Calculated properties

Q: What does r²SCAN+U give for Mn2ZnCdO4 (space group #82)?
A: The volume is 13.6 Å³ per atom.